Computed values

Crystal; Case; Theory; Remark; Result
CoSi2(111) without adsorbates, its outer trilayer consisting of one Co plane between two Si planes; "surface Co atom (bonded to 7 Si, and to Ge of the adsorbate; 0.4 Å below the adsorbate-free surface's top heavy atom) beside reacted GeCl4 (split into Cl3Ge (on Co and Si) and Cl (on Co and Si)), coverage 0.91 per nm²"; PBEsol ΔSCF on r²SCAN+rVV10 geometries; "its lab check passed, but had no case like this; its calibration, in a metal, may not carry over; other products may be lower"; binding energy Eb of the cobalt 2p3/2 level with respect to the Fermi energy after calibration to one experimental line 778.73 eV
clean Co(0001); "surface Co atom (bonded to 9 Co, and to As of the adsorbate; level with the adsorbate-free surface's top heavy atom; one of 2 alike) beside reacted AsH3 (split into As (on Co) and 3 × H (on Co)), coverage 1.19 per nm²"; RPBE ΔSCF on r²SCAN+rVV10 geometries; "its lab check passed, but had no case like this; its calibration, in a metal, may not carry over; other products may be lower; about the mean of a spin-split line"; binding energy Eb of the cobalt 2p3/2 level with respect to the Fermi energy after calibration to one experimental line 778.22 eV
clean Ru(0001); "Co atom (in C6H5CoO; bonded to 6 C, and to 3 Ru of the surface) of reacted CoCp(CO)2 (split into C6H5CoO (on Ru) and CO (on Ru)), coverage 0.99 per nm²"; r²SCAN ΔSCF on r²SCAN+rVV10 geometries; "its lab check passed, but had no case like this; its calibration, in a metal, may not carry over; other products may be lower; less sure for a transition metal in a compound"; binding energy Eb of the cobalt 2p3/2 level with respect to the Fermi energy after calibration to one experimental line 778.75 eV
clean RuAl(110) slab; "Co atom (in C10H9Co2O4; bonded to 4 C and Co, and to 2 Al and 2 Ru of the surface) of reacted dicobalt hexacarbonyl tert-butylacetylene (split into C10H9Co2O4 (on Al and Ru), 2 × CO (on Ru) and H (on Ru)), coverage 1.00 per nm²"; RPBE ΔSCF on r²SCAN+rVV10 geometries; "its lab check passed, but had no case like this; its calibration, in a metal, may not carry over; other products may be lower; less sure for a transition metal in a compound"; binding energy Eb of the cobalt 2p3/2 level with respect to the Fermi energy after calibration to one experimental line 779.03 eV
hydroxyl-covered monoclinic HfO2(-111) with OH densities of 2.3 nm⁻² (terminal) and 2.3 nm⁻² (bridging); Co atom (bonded to 7 C, and to Hf of the surface) of intact adsorbed CoCp(CO)2, coverage 0.76 per nm²; r²SCAN ΔSCF on r²SCAN+rVV10 geometries; "its lab check passed, but had no case like this; its calibration, in a metal, may not carry over; a bond of the surface opens; less sure for a transition metal in a compound"; Co 2p3/2 core-level binding energy (CLBE, from the surface's pre-adsorption vacuum level, aligned to one measured peak) 785.14 eV
Mo(110) with half a monolayer of O adsorbed at three-fold hollows in a (2×1) pattern; Co atom (bonded to 7 C) of intact adsorbed CoCp(CO)2, coverage 0.89 per nm²; r²SCAN ΔSCF on r²SCAN+rVV10 geometries; "its lab check passed, but had no case like this; its calibration, in a metal, may not carry over; less sure for a transition metal in a compound"; binding energy Eb of the cobalt 2p3/2 level with respect to the Fermi energy after calibration to one experimental line 779.24 eV